| compound | symmetry | theory | result |
|---|---|---|---|
| Li2AgInCl6 | R3, #146 | HSE | calculated minimum direct band gap 3.737 eV |
| SrMg3S4 | Cmmm | GGA-PBEsol | formation energy from the elements -1.6 eV per atom |
| SrRhCoP2 | I-4m2 | PBEsol+DMFT | calculated band-gap energy 0.0 eV |
| Hf2Sb | Fmmm, #69 | HSE | calculated band-gap energy 0.0 eV |